First-principles data

r²SCAN+U predicts that Mg2FeO4 in Cmmm (at 300 K) has a lattice contribution to the thermal conductivity along a within one grain of size 100 nm of 9.7 W/m·K, a single-grain lattice thermal conductivity κ_l (b axis, 100 nm grain) of 9.1 W/m·K and a lattice thermal conductivity along the c axis within a single 100 nm grain of 29 W/m·K. r²SCAN+U gives BaMnB2O5 in P21/c (at 600 K) a lattice contribution to the thermal conductivity along a within one grain of size 100 nm of 1.3 W/m·K, a single-grain lattice thermal conductivity κ_l (b axis, 100 nm grain) of 1.3 W/m·K and a lattice thermal conductivity along the c axis within a single 100 nm grain of 1.2 W/m·K. r2SCAN meta-GGA gives orthorhombic SrCuScSe2S in Cmcm, no. 63 (at 300 K) a lattice contribution to the thermal conductivity along a within one grain of size 100 nm of 3.4 W/m·K, a single-grain lattice thermal conductivity κ_l (b axis, 100 nm grain) of 1.3 W/m·K and a lattice thermal conductivity along the c axis within a single 100 nm grain of 2.2 W/m·K. r2SCAN meta-GGA gives orthorhombic MgO in Ibam, no. 72 (at 300 K) a lattice contribution to the thermal conductivity along a within one grain of size 100 nm of 10 W/m·K, a single-grain lattice thermal conductivity κ_l (b axis, 100 nm grain) of 10 W/m·K and a lattice thermal conductivity along the c axis within a single 100 nm grain of 40 W/m·K. r2SCAN meta-GGA predicts that hexagonal ZnMoN2 in P63mc, no. 186 (at 300 K) has a lattice contribution to the thermal conductivity along a within one grain of size 100 nm of 18 W/m·K, a single-grain lattice thermal conductivity κ_l (b axis, 100 nm grain) of 18 W/m·K and a lattice thermal conductivity along the c axis within a single 100 nm grain of 8.1 W/m·K. r²SCAN+U gives ZnMn2GaO6 in P1 (at 300 K) a lattice contribution to the thermal conductivity along a within one grain of size 100 nm of 5.5 W/m·K, a single-grain lattice thermal conductivity κ_l (b axis, 100 nm grain) of 5.8 W/m·K and a lattice thermal conductivity along the c axis within a single 100 nm grain of 5.2 W/m·K. r²SCAN+rVV10 gives Sr3AlSb3 in Cmce (at 600 K) a lattice contribution to the thermal conductivity along a within one grain of size 100 nm of 0.63 W/m·K, a single-grain lattice thermal conductivity κ_l (b axis, 100 nm grain) of 0.64 W/m·K and a lattice thermal conductivity along the c axis within a single 100 nm grain of 0.73 W/m·K. r²SCAN+U gives ZnMnTi2O6 in R3 (at 300 K) a lattice contribution to the thermal conductivity along a within one grain of size 100 nm of 4.2 W/m·K, a single-grain lattice thermal conductivity κ_l (b axis, 100 nm grain) of 4.2 W/m·K and a lattice thermal conductivity along the c axis within a single 100 nm grain of 3.2 W/m·K.